Calculated properties

Calculations on CoNi3SiGe3 in Pm with GGA-PBEsol yield an average volume per atom of 12.7 Å^3/atom.
Calculations on trigonal W3NbS7Se in P3m1, no. 156 (under uniaxial strain of +0.8% in the [11-20] direction) with GFN1-xTB (tight binding) yield an average volume per atom of 17.2 Å^3/atom.